Crystal; Symmetry; System; Theory; Remark; Electron affinity [eV]; observed
Ga5PAs2Sb2; Cm; (010) facet, 8.2 Å slab; BEEF-vdW; -; 4.08; -
HfCu2Se2Te; C2/m; (110) facet, 7.7 Å slab; DFT (r2SCAN); -; 4.11; -
Cs2Cu2SSe; Amm2; (010) surface, 10.7 Å film; HSE12s; -; 1.11; -
InCuS2; R3m; (11-20) facet, 3.9 Å slab; DFT (LDA); -; 4.22; InCuS2 (chalcopyrite, I-42d): electron affinity = 4.04 eV
ordered SnTe0.25S1.75; P3m1; atomically thin sheet, 2L; HSE06+D3; doubtful; 5.43; -
CsCl2; I4/mmm; (100) facet, 9.4 Å slab; DFT (r2SCAN); -; 4.13; -
SrI2; R-3m; atomically thin sheet, thickness 1 layer; r2SCAN+D4; -; 2.44; -
InGa3Se3S; Pm; sheet, 1 layer; r2SCAN+D3(BJ); doubtful; 3.82; -